Computed values

Task: estimate the r2SCAN+rVV10 result for an M-phase (P21/c) ZrO2 (111) film with 5 layers of metal ions and vacuum on both sides (each surface carrying 6 added H2O per 49 Å²) (remark: not checked against measurements).
Answer: mean bond length in cation plane 1 from each surface, averaged over both sides 2.146 angstrom, mean bond length in cation plane 2 from each surface, averaged over both sides 2.138 angstrom and mean bond length in cation plane 3 from each surface, averaged over both sides 2.140 angstrom

Q: What does r2SCAN+rVV10 give for a freestanding (111)-oriented Hf0.5Zr0.5O2 thin film 5 cation layers thick, cut from the ferroelectric orthorhombic Pca2_1 phase (P ∥ c, alternating Hf/Zr planes, 6 H2O(ads)/45 Å² on each face) (remark: not checked against measurements)?
A: The mean cation–anion bond length in cation layer 1 (numbered from the positively polarized face) is 2.128 angstrom, the mean cation–anion bond length in cation layer 2 (numbered from the positively polarized face) is 2.130 angstrom, the mean cation–anion bond length in cation layer 3 (numbered from the positively polarized face) is 2.131 angstrom, the mean cation–anion bond length in cation layer 4 (numbered from the positively polarized face) is 2.130 angstrom and the mean cation–anion bond length in cation layer 5 (numbered from the positively polarized face) is 2.136 angstrom.

Q: What does r2SCAN+rVV10 give for a cubic-derived (Fm-3m) HfO2 (100) film with 6 layers of metal ions and vacuum on both sides (symmetry-restricted, without adsorbates) (remark: not checked against measurements; keeps its phase only while its symmetry is held)?
A: The mean bond length in cation plane 1 from each surface, averaged over both sides is 2.050 angstrom, the mean bond length in cation plane 2 from each surface, averaged over both sides is 2.176 angstrom and the mean bond length in cation plane 3 from each surface, averaged over both sides is 2.178 angstrom.